Calculated properties

Task: estimate the PBE+D3(BJ) result for neutral Va_S (next to 2 Hf and 1 Ti) in ordered Hf0.25Ti0.5Zr0.25S2 (#10) (24-atom simulation cell).
Answer: mean outward shift of the defect site's first shell of neighbours 0.066 Å and largest shift of a host atom 0.113 Å

Task: estimate the LDA result for a neutral Hf vacancy in rock-salt HfN (Fm-3m) (32-atom cell).
Answer: mean outward shift of the defect site's first shell of neighbours 0.052 Å and largest shift of a host atom 0.052 Å

Q: What does PBEsol give for neutral Va_O (site 2 of 2) in Ag3 Bi1 In2 O6 (#12) (36-atom simulation cell)?
A: The mean outward shift of the defect site's first shell of neighbours is -0.214 Å and the largest shift of a host atom is 0.587 Å.

Q: What does PBEsol give for a neutral Ge vacancy (site 3 of 5) in Pb2Ge5Si5 (P3m1) (36-atom cell)?
A: The mean outward shift of the defect site's first shell of neighbours is -0.480 Å and the largest shift of a host atom is 1.122 Å.

Task: estimate the PBE result for neutral Va_Si (6-fold site) in Ge1 N4 Si2 (#74) (28-atom simulation cell).
Answer: mean outward shift of the defect site's first shell of neighbours 0.372 Å and largest shift of a host atom 0.611 Å

Q: What does PBEsol give for neutral Va_O (1-fold site) in O3 Pb1 V1 (#99) (30-atom simulation cell)?
A: The mean outward shift of the defect site's first shell of neighbours is 0.296 Å and the largest shift of a host atom is 0.296 Å.

Task: estimate the r2SCAN result for neutral Va_O (site 3 of 3) in Cd5 O6 Zn1 (#164) (36-atom simulation cell).
Answer: mean outward shift of the defect site's first shell of neighbours 0.017 Å and largest shift of a host atom 0.147 Å

Q: What does PBEsol give for neutral Va_Nb (site 4 of 4) in C6 Nb5 Ta1 (#174) (36-atom simulation cell)?
A: The mean outward shift of the defect site's first shell of neighbours is 0.417 Å and the largest shift of a host atom is 1.042 Å.

Task: estimate the LDA result for a neutral La vacancy in La2Si3O9 (P63/m) (28-atom cell).
Answer: mean outward shift of the defect site's first shell of neighbours 0.251 Å and largest shift of a host atom 0.575 Å

Task: estimate the r2SCAN result for neutral Va_Ge in Ge1 Pd1 Pt1 Si1 (#26) (32-atom simulation cell).
Answer: mean outward shift of the defect site's first shell of neighbours -0.042 Å and largest shift of a host atom 0.130 Å

Task: estimate the PBE result for neutral Va_Ge (next to 4 Ge) in ordered Si0.125Ge0.875 (#215) (64-atom simulation cell).
Answer: mean outward shift of the defect site's first shell of neighbours -0.300 Å and largest shift of a host atom 0.306 Å

Task: estimate the PBE result for neutral Ni_Si (next to 2 Co, 4 Si and 2 Ti) in Co1 Ni1 Si8 Ti2 (#65) (24-atom simulation cell).
Answer: mean outward shift of the defect site's first shell of neighbours -0.015 Å and largest shift of a host atom 0.044 Å